crystal, symmetry, method, result
CsNpO₄, P4/mmm, r²SCAN, nearest-neighbour Np–O distance 1.83 Å; nearest-neighbour Cs–O distance 3.29 Å
YAuOS, P222₁, r²SCAN, nearest-neighbour Y–O distance 2.25 Å; nearest-neighbour Au–S distance 2.30 Å